ordered Hf₀.₇₅Zr₀.₂₅S₁.₂₅Se₀.₇₅ [Pm, #6], +4.5% axial strain along [100] at fixed cross-section by LDA -> mean electron effective mass 0.44 m_e
Cs₂PbCdBr₆ [Pmm2, #25] by LDA -> mean electron effective mass 0.31 m_e
ordered Sc₀.₅Al₀.₅N [Pna2₁, #33], (100) biaxial strain, ε_∥ = -2.25%, ε_⊥ = 0 by PBEsol (remark: doubtful) -> mean electron effective mass 1.04 m_e
AgGaSSe [Pc, #7], P1 site ordering, fraction of unlike pairs = 50% by RPBE -> mean electron effective mass 0.11 m_e
ordered Si₂.₅Ge₀.₅N₄ [Cc, #9], shear strain of +2.25% between the [001] and [010] directions by AM05 -> mean electron effective mass 0.53 m_e
NaAgTe [Pnma, #62], P = 8 GPa by PBE -> mean electron effective mass 0.11 m_e
K4ZnP2 [R-3m], +4.5% shear strain between [0001] and [1-100] by r2SCAN -> mean electron effective mass 0.30 m_e
rock-salt SrS [Fm-3m], at 1.5 GPa by r2SCAN -> mean electron effective mass 0.41 m_e
In3GaAl2N6 [Cm], +2.4% biaxial strain in the (001) plane, other dimensions held by rev-vdW-DF2 -> mean electron effective mass 0.11 m_e
NaLaSn2O6 [I-42m] by PBE -> mean electron effective mass 0.30 m_e
ordered W₀.₅Mo₀.₅S₀.₇₅Se₁.₂₅ [Cm, #8], (100) biaxial strain, ε = -1% by GFN1-xTB (tight binding) (remark: doubtful) -> mean electron effective mass 0.92 m_e
CdS [P6₃mc, #186] by PBE -> mean electron effective mass 0.12 m_e; vs measured: CdS (phase not stated): electron mass 0.2 m_e (isotropic)
MgZnO2 [Pmn21] by r2SCAN -> mean electron effective mass 0.30 m_e
K₅PS₄Cl₂ [Amm2, #38] by LAK -> mean electron effective mass 0.55 m_e
yavapaiite-type BaGeP₂O₈ [C2/m, #12], uniaxial strain ∥ [100]: -3% by PBE -> mean electron effective mass 0.64 m_e
ordered MgSe₀.₇₅S₁.₂₅ [P1, #1] by r²SCAN+D3(BJ)-ATM -> mean electron effective mass 0.26 m_e
Sr2ZnN2 [I4/mmm], -2% biaxial strain in the (100) plane by PBEsol -> mean electron effective mass 0.53 m_e
Li₅PS₄Cl₂ [Amm2, #38] by LDA -> mean electron effective mass 1.18 m_e
AlTaO₄ [Cmc2₁, #36], +3% axial strain along [001] at fixed cross-section by LDA (remark: doubtful) -> mean electron effective mass 2.13 m_e
CaBi2SnO6 [R-3], +0.75% biaxial strain in the (0001) plane by SCAN -> mean electron effective mass 0.57 m_e
Ga₃Al₃P₂As₄ [P3m1, #156], shear strain of +2.25% between the [1-100] and [0001] directions by PBE (remark: doubtful) -> mean electron effective mass 0.11 m_e
Li₈HfO₆ [R-3, #148], P = 2.5 GPa by r2SCAN (remark: doubtful) -> mean electron effective mass 1.56 m_e
orthorhombic SiSe₂, (100) biaxial strain, ε = -0.5% by LDA -> mean electron effective mass 0.53 m_e
TiWO₅ [Pmc2₁, #26] by PBE+U -> mean electron effective mass 0.91 m_e